Simulation summary

Q: What does LAK give for a neutral nitrogen interstitial defect in BaSn₃ (P6₃/mmc) (24-atom cell, Sn-rich growth conditions) (remark: doubtful: it includes the strain energy of another functional's geometry)?
A: The formation energy is 1.5 eV.